NiGaSnSiO6 (R3)
functional: HSE06
calculated band-gap energy: 0.00 eV

Mo₃Nb₂Ta (Cmmm, no. 65), (010) facet, 6.9 Å film
functional: HSE06
near-Fermi-level density of states (DOS, window half-width ≈ 0.2 eV): 0.776 states/eV per atom